First-principles data

formula  symmetry  case  functional  remark  result
As2AuBaIn  P3m1  Vac_{Ba}^{0} center, 30-atom host supercell  HSEsol  -  cell spin magnetic moment 0.000 μB; largest local spin magnetic moment μ_spin 0.000 μB
kochkarite (Bi4PbTe7)  -  Pb_{Te}^{0} center (site 4 of 4), 36-atom host supercell  PBE+D3(BJ)  doubtful  cell spin magnetic moment 2 μB
Mg3Se5TeZn3  P31m  Sb_{Se} center (next to 1 Mg and 3 Zn), 20% Sb-doped  PBEsol  doubtful  cell spin magnetic moment 0.148 μB; largest local spin magnetic moment μ_spin 0.029 μB
MoSi2-type Al2Fe  -  Ag_{Fe} center, 20% Ag-doped  PBE  doubtful: the moment doesn't fit the electron count, so bands are partly filled on this k-mesh  cell spin magnetic moment 2.434 μB; largest local spin magnetic moment μ_spin 0.743 μB